DFT results

pseudomorphic Al0.25Ga0.75N on GaN(0001), N atom (bonded to 3 Ga at 1.87 to 2.02 Å and 1 Al at 1.91 Å; 3.2 Å from the defect's centre; 1.0 Å into the Al0.25Ga0.75N from the interface at the Ga face (0001) of GaN) at an N vacancy (charge +3; 1.0 Å into the Al0.25Ga0.75N from the interface at the Ga face (0001) of GaN) in a stack / PBEsol ΔSCF on HSE06 geometries (remark: atoms' shifts narrowly missed their lab check; one small model of the interface; the alloy is an ordered stand-in; includes this model's interface dipole) / N 1s core-level shift relative to the mean binding energy inside defect-free GaN: 1.13 eV / initial-state contribution to the N 1s core-level shift relative to the mean line position inside defect-free GaN: 1.14 eV / screening part of ΔBE(N 1s) vs. avg. BE inside defect-free GaN: -0.01 eV
cation-codoped polar orthorhombic HfO2 containing Ca (6.25% of cation sites) and Ta (12.5% of cation sites), zero pressure, one Hf26Ta4Ca2O64 SQS / LDA / mean static k value at fixed strain: 23.0 / εaa(0) at fixed strain, a being the long axis: 20.1 / κ along b (static, fixed strain): 26.7 / static dielectric constant parallel to the polarization axis c at constant strain: 22.2